Computed values

| Crystal | Symmetry | Case | Functional | Result |
|---|---|---|---|---|
| Al1 La2 O6 Sc1 | I4/m | +0.8% biaxial strain in the (001) plane | GGA-PBE | directionally averaged hole effective mass (harmonic mean) 1.082 mₑ |
| CsKBrI | P4mm | -2% biaxial strain in the (100) plane | PET-OMAD-S (machine-learned potential) | V/N 45 Å³ per atom |